Calculated properties

According to PBEsol, CaIn<sub>2</sub>SrCl<sub>6</sub> (R3, no. 146) has a m<sub>e</sub>* of 0.84 m0.
At the PBEsol level, ZnCd<sub>7</sub>SeTe<sub>7</sub> (Pmm2, no. 25) shows a m<sub>e</sub>* of 0.05 m0.
At the r2SCAN level, ScAg<sub>3</sub>As<sub>2</sub>O<sub>8</sub> (C2/m, no. 12) (+2.4% biaxial strain in the (100) plane, other dimensions held) shows a m<sub>e</sub>* of 0.38 m0.
At the r2SCAN level, Li<sub>4</sub>Sr<sub>4</sub>As<sub>3</sub>P (Pm, no. 6) (at 1 GPa) (remark: doubtful: the cell isn't fully relaxed) shows a m<sub>e</sub>* of 0.49 m0.
At the LDA level, 15R-ZnS (R3m, no. 160) (+4.5% biaxial strain in the (0001) plane, other dimensions held) shows a m<sub>e</sub>* of 0.15 m0. Experimentally, unstrained ZnS (phase not stated) has an electron mass of 0.28 m_e (at Γ).
According to PBEsol, Pb<sub>2</sub>MgSe<sub>3</sub> (Immm, no. 71) (+1% biaxial strain in the (001) plane) has a m<sub>e</sub>* of 0.18 m0.
At the r²SCAN+D3(BJ)-ATM level, C<sub>28</sub>H<sub>16</sub>N<sub>2</sub> (C2/c, no. 15) (+3.6% shear strain between [010] and [001]) (remark: doubtful) shows a m<sub>e</sub>* of 4.46 m0.
At the BLYP+D3 level, BaCF (C2/m) shows a m<sub>e</sub>* of 0.91 m0.
According to HSE06, KAgO<sub>2</sub> (Pmmm, no. 47) (-2% biaxial strain in the (001) plane) has a m<sub>e</sub>* of 0.71 m0.
At the r²SCAN+D3(BJ) level, C4H4I2ZnN2 (C2/c) (on the lattice of C4H4I2HgN2) shows a m<sub>e</sub>* of 2.88 m0.
At the r²SCAN+D3(BJ) level, C<sub>22</sub>H<sub>32</sub>S<sub>4</sub> (P-1, no. 2) shows a m<sub>e</sub>* of 2.50 m0.
According to r²SCAN+D3(BJ), NS<sub>3</sub>F (Pc, no. 7) has a m<sub>e</sub>* of 1.21 m0.
At the HSE06+D3 level, C<sub>16</sub>H<sub>8</sub>F<sub>6</sub>O<sub>6</sub>S<sub>2</sub> (P-1, no. 2) (remark: doubtful) shows a m<sub>e</sub>* of 3.12 m0.
At the HSE06 level, MgBe3Se4 (P-43m) shows a m<sub>e</sub>* of 0.39 m0.
According to r2SCAN, EuI2 (Pnma) has a m<sub>e</sub>* of 0.72 m0.
At the HSE06 level, Cd<sub>2</sub>Mn<sub>2</sub>SSe<sub>3</sub> (P1, no. 1) (+1.2% uniaxial strain along [001]) shows a m<sub>e</sub>* of 0.19 m0.